r2SCAN on r2SCAN+rVV10 geometries gives intact adsorbed tBuNH2 on bare Ru(0001) (coverage 0.99 per nm²) a work function Φ of the adsorbate/substrate system of 3.72 eV.